| formula | space group | case | functional | remark | result |
|---|---|---|---|---|---|
| IrIn2 | Fm-3m | (110) surface, 11.2 Å film | v2-sregTM | - | calculated energy gap 0.0 eV |
| europium tantalum oxide (EuTa₂O₆) | P4/mmm, #123 | neutral O vacancy (V_O) (6-fold site), 36-atom cell, from the pure elements | DFT-PBEsol | - | formation energy 5.7 eV |
| Sc-Mn-Fe compound ScMnFe₄ | F4̄3m, #216 | substitutional Al impurity at the Fe site (Al_Fe), 1 in 16 | r2SCAN+rVV10 | - | substitutional energy -1.2 eV |
| LaIr4B4 | P42/n | neutral Ir vacancy, 36-atom cell, from the pure elements | PET-OMat-S (machine-learned potential) | - | formation energy 2.4 eV |
| Zr₅NO₂ | - | slab cut parallel to the (110) plane, about 10 Å thick (on the ordered crystal's own axes) | vdW-DF3-opt1 | - | calculated energy gap 0.0 eV |
| lanthanum gallium germanide (LaGa₂Ge₂) | P3̄m1, #164 | (112̄0) facet, 4.4 Å film | DFT (r2SCAN) | - | E_surf 0.8 J/m2 |
| Mg-Ni-Ga compound MgNi₂Ga | P4/mmm, #123 | (110) facet, 8.3 Å film | DFT (r2SCAN) | - | average nearest-neighbor distance 2.459 Å; separation of the film's two opposite outermost atomic planes 6.625 Å; closest atom–atom distance 2.355 Å |
| Ba-Pd-Cu-Ga compound BaPdCuGa₂ | P4/nmm, #129 | (110) facet, 6.5 Å film | DFT (r2SCAN) | - | E_surf 0.8 J/m2 |
| lutetium rhodium germanide (Lu₄Rh₇Ge₆) | Im3̄m, #229 | neutral Rh vacancy (V_Rh) (6-fold site), 34-atom cell, from the pure elements | PET-MAD-S 1.6 (machine-learned potential) | - | formation energy 2.6 eV |
| ε-Ag3Sn | Pmmn | - | AM05 | - | density of states N(E) averaged over approximately EF ± 0.4 eV 0.251 states/eV per atom |
| InGa₃Al₂AsSb₅ | P1, #1 | - | hybrid DFT (HSE06) | - | ρ_calc 5.085 g/cc; average nearest-neighbor distance 2.602 Å; cell parameter a 6.135 Å; b lattice parameter 7.513 Å; c-axis length 8.687 Å; avg. distance from Ga to its 4 NNs 2.640 Å |
| yttrium lutetium gallium oxide (Y₆LuGaO) | F4̄3m, #216 | - | WC | - | density of states N(E) averaged over approximately EF ± 0.4 eV 1.056 states/eV per atom |
| beta-potassium silyl | - | neutral interstitial H (Hᵢ), 40-atom cell, from the pure elements | r2SCAN+D4 | doubtful: it includes the strain energy of another functional's geometry | formation energy 0.8 eV |
| Zn₄In₄PO₉ | Cm, #8 | close pair | r2SCAN+D3(BJ)-ATM | doubtful | pair association energy (negative favors association) -1.163 eV |
| Sr-Ca-Ag compound SrCa₄Ag₂ | P2₁/m, #11 | neutral Sr vacancy (V_Sr), 28-atom cell | DFT (r2SCAN) | - | max. displacement of host atoms 0.628 Å |
| 6R-TaSe2 | R3m | Ti substituting for Ta (site 1 of 2), 1 in 8 | rVV10 | - | cell parameter a 3.521 Å; c-axis length 38.06 Å; avg. dopant–NN distance (6 neighbors) 2.594 Å; per-atom volume change ΔV/V0 0.054 % |